formula, case, theory, remark, result
"decomposition of MoBr* to Mo* and Br* on the (110) surface of Mo3Si, Si-terminated and precovered with 14.8 Si per nm²", surface cell area 1.35 nm², rev-vdW-DF2, "the layer has a lower arrangement that the search missed; the surface itself rearranges; the layer rearranges into a higher form than its reference, and a lower one may exist", "d_TS(Mo-Br), breaking bond 3.57 Å; absolute value of the transition-state imaginary frequency, frozen slab 28 cm^-1; net atomic Bader charges summed over the adsorbate in the transition state -0.54 e; ΔE_ZPE‡ for the forward reaction 0.00 eV"
MoO2Br2* + SiI3* → MoO2Br* + SiBrI3* on the Si-terminated hexagonal MoSi2(10-11) surface, -, rev-vdW-DF2, "the surface itself rearranges; close to its periodic image, so may depend on the cell's size; further bonds break past the saddle", "d_TS(Mo-Br), breaking bond 2.56 Å; Br–Si distance in the transition state, forming bond 3.21 Å; absolute value of the transition-state imaginary frequency, frozen slab 19 cm^-1; net atomic Bader charges summed over the adsorbate in the transition state -2.27 e; ΔE_ZPE‡ for the forward reaction 0.00 eV"